Calculated properties

clean TiO2-terminated (001) surface of tetragonal SrTiO3, etch step *OH + *OH → *O + H2O(g) (H2O forming from OH and a neighbouring OH; once the site has reacted with 2 HF), 1.21 nm² surface cell | transition-state theory on HSE06-D3(BJ)//r²SCAN+rVV10 (remark: not checked against measurements; the initial surface may have a lower form; the products lie above the transition state) | base-10 logarithm of the rate constant over the barrier, in s⁻¹, at 25 °C: -1.5 | base-10 logarithm of the rate constant over the barrier, in s⁻¹, at 250 °C: 4.6 | base-10 logarithm of the rate constant over the barrier, in s⁻¹, at 600 °C: 7.9
Al(N(CH3)2)2(acac) adsorbed on Al/Ir-terminated IrAl(110), acac: acetylacetonate | detailed balance with unit sticking on rev-vdW-DF2 (remark: this method missed its lab check on binding energies) | base-10 logarithm of the desorption rate constant in s⁻¹ at 200 °C: -4.7 | base-10 logarithm of the desorption rate constant in s⁻¹ at 300 °C: 0.1 | base-10 logarithm of the desorption rate constant in s⁻¹ at 400 °C: 3.5
Pd_4 cluster adsorbed on Co(0001), no reaction with the surface | RPBE (remark: the same calculation in r2SCAN+rVV10 missed its lab check) | energy of the heaped or upright form less the flat-lying form: 1.04 eV
an isolated pair of neutral Y and La atoms, lowest electronic state found, spin-unrestricted | scalar-relativistic r²SCAN | ⟨S²⟩ at 0.8 Å: 2.01 | ⟨S²⟩ at 0.9 Å: 2.02 | ⟨S²⟩ at 1 Å: 2.01 | ⟨S²⟩ at 1.1 Å: 2.05 | ⟨S²⟩ at 1.2 Å: 2.03 | ⟨S²⟩ at 1.3 Å: 6.01
non-crystalline InGaZnO4 formed by cooling at 3 kelvin per picosecond, Zn atom (bonded to 4 O; 3.04 Å from the defect) at interstitial H (charge -1; as H on metal; nearest metals In at 1.8 Å, Ga at 2.7 Å, Zn at 2.9 Å, Ga at 2.9 Å and In at 2.9 Å) | DFT (r2SCAN) (remark: such values missed their lab check; a learned potential made the glass; usually not the lowest form at this charge; includes a lasting rearrangement of the glass) | nuclear quadrupole coupling constant C_Q of ⁶⁷Zn: 21.2 MHz | electric-field-gradient (EFG) asymmetry η: 0.66
Al(111) with one Al atom 4.7 Å below the surface replaced by Hf | rev-vdW-DF2 | signed vertical distance of Hf above the clean slab's top atoms: -4.76 Å | Hf displacement from the ideal lattice site: 0.06 Å | nearest-neighbor Hf–Al distance: 2.87 Å | Hf Bader charge: 0.58 e | largest host-lattice atomic displacement u_max: 0.05 Å
alpha-cristobalite SiO2 (101) with NH2 sites at an areal density of 4.9 per nm², reaction N-H* + Si2Cl6 → N-Si(SiCl3)Cl2* + HCl (first ligand exchange; SiCl3 = trichlorosilyl), 1.63 nm² surface cell | RPBE//r²SCAN+rVV10 (remark: r2SCAN+rVV10 missed its lab check on barriers; a higher saddle may lie on the way; the surface is metastable, as it has a lower form) | activation barrier relative to the adsorbed state: 0.46 eV | saddle-point energy relative to the separated reactants: 1.21 eV | ΔE‡_rev (adsorbed products): 0.30 eV | ΔE‡_overall, largest rise from any state to a subsequent one, desorption step included: 1.21 eV
amorphous Ga2O3, O atom (neighbours Ga at 1.90 Å (which has 5 O), Ga at 1.93 Å (5 O), Ga at 2.00 Å (5 O)), quenched, defect-free, sample ID 1, 1 eV broadening applied, energy calibrant: measured ZnO peak | r²SCAN with half a core hole (remark: not checked against measurements; a learned potential made the glass) | oxygen K-edge photoabsorption cross section at peak 1 of 4: 1.35 Mb | oxygen K-edge photoabsorption cross section at peak 2 of 4: 1.11 Mb | O K-edge XANES peak cross-section (peak 3 of 4): 0.68 Mb | σ_peak (O K-edge, peak 4 of 4): 0.50 Mb
gaseous GaMe2(OH)⁻, doublet, anion of: hydroxodimethylgallium | ωB97X-D3(BJ) (remark: the ion is at best metastable) | ZPE: 2.252 eV
rhodium silicide (Pnma), nitrogen displaced off-center from the rhodium lattice site | DFT (PBEsol) (remark: not checked against measurements; may depend on the cell's size) | defect formation energy relative to the lowest-energy N site at the Rh-rich limit where a native defect becomes spontaneous: 2.02 eV | defect formation energy relative to the lowest-energy N site at the Si-rich limit where a native defect becomes spontaneous: 0.00 eV | ΔEf relative to the most stable N site (midpoint chemical potentials): 0.07 eV
a free-standing (100) film of 6 cation layers cut from cubic (fluorite, Fm-3m) CeO2, with 1 H2O taken up on each face per 29 Å² cell | one-shot HSE06 on r²SCAN+rVV10 orbitals and geometries (remark: not checked against measurements; sensitive to the arrangement of H; the k-mesh can miss a band edge) | ionisation energy (mean of both faces): 7.15 eV
gas-phase unimolecular decomposition of the Si(CF3)Cl3 cation to Si(CF3)Cl2 + Cl⁺ | ωB97M-V//ωB97X-D3(BJ) (remark: not checked against measurements) | 0 K dissociation energy: 6.95 eV